DFT results

| Compound | Space group | Theory | Electron effective mass at 18° from [101] [m_e] |
|---|---|---|---|
| monoclinic Na2NpO2Br4 | C2/m, no. 12 | r2SCAN+rVV10 | 17 |